With hybrid DFT (HSE06), we obtain for Co4CuAl5 (space group P4/mmm) a density of states N(E) averaged over approximately E_F ± 0.2 eV of 0.221 states/eV per atom.
Calculations on a (010)-oriented surface of monoclinic ordered Hf0.5Zr1.5S3 (space group #12) (21.3 Å thick film) with r2SCAN+SOC yield a density of states N(E) averaged over approximately E_F ± 0.2 eV of 0.349 states/eV per atom.